Calculated properties

Ba4As2O (space group I4mm), (100) surface, 5.1 Å film | MACE-MPA-0 (machine-learned potential) | surface energy 0.3 J/m2
ordered Sc₀.₄In₀.₆N(11-20) slab (space group R3m), 5.2 Å film | HSE06 | surface energy 1.6 J/m2
Sr₂Pd₃(110) slab (space group Cmce), 9.7 Å film | HSE06 (remark: doubtful: it includes the strain energy of another functional's geometry) | surface energy 0.9 J/m2
TaNiP(010) slab (space group Pnma), 5.3 Å film | PBEsol | surface energy 2.5 J/m2
Lu₂Ni₂In(100) slab (space group P4/mbm), 10.8 Å film | SevenNet-0 (machine-learned potential) | surface energy 1.2 J/m2
Co₂NiAl(11-20) slab (space group R3m), 6.4 Å film | r2SCAN (remark: doubtful) | surface energy 2.0 J/m2
Y₂Rh₂Zn(010) slab (space group Immm), 8.7 Å film | PBEsol | surface energy 1.6 J/m2
ZrSnO₄(001) slab (space group C2/c), 7.6 Å film | SevenNet-0+D3(BJ) (machine-learned potential) | surface energy 1.4 J/m2
Mg₆InBi₅(010) slab (space group P-1), 13.1 Å film | vdW-DF-cx (remark: doubtful: it includes the strain energy of another functional's geometry) | surface energy 0.6 J/m2
NiTeS₂(11-20) slab (space group R-3m), 3.4 Å film | HSE06 (remark: doubtful: it includes the strain energy of another functional's geometry) | surface energy 0.2 J/m2
W₂Cr(001) slab (space group Cmcm), 6.5 Å film | PBEsol | surface energy 3.5 J/m2
BeZn₂Te₃(11-20) slab (space group P3m1), 6.3 Å film | r2SCAN | surface energy 0.3 J/m2